Simulation summary

Task: estimate the DFT-PBE result for Cd₃ZnTe₂Se₂ (No. 6) (-2.25% biaxial strain in the (001) plane).
Answer: theoretical VBM–CBM gap 0.4 eV

Q: What does PBE0@PBE give for ordered Sn₀.₃₇₅Si₀.₆₂₅ (No. 15) (-3.6% uniaxial strain along [100], other dimensions held)?
A: The theoretical min. direct gap is 1.367 eV.